{"formula": "Ti2Ni3", "sg": "C2/m", "xc": "r²SCAN", "mean bond length between the Ni site and its 12 nearest neighbours [angstrom]": 2.602}